Crystal, Symmetry, Case, Functional, Result
rhombohedral SnMgSi₂O₆, No. 148, R3 atomic arrangement with 75% mixed pairs, r2SCAN+rVV10, calculated band-gap energy 2.77 eV
monoclinic CaCr₂S₄ (calcium chromium sulfide), No. 10, parallel (FM) spin order, SOGGA11-X, net magnetization 0.86 μ_B/atom